LuSF [P4/nmm, No. 129] by r²SCAN -> shear modulus 65 GPa, Young's modulus 165 GPa